[ωB97M-V//ωB97X-D3(BJ)] gaseous LaH(OEt)2, name: diethoxohydridolanthanum: La 6s character of the excess-electron orbital in the relaxed anion = 40 %, La 5d character of the excess-electron orbital in the relaxed anion = 21 %, proportion of the added electron's orbital lying outside the occupied shells of the free atoms at the optimized anion geometry = 35 %, r_rms (added-electron orbital, anion at its optimized geometry) = 3.1 Å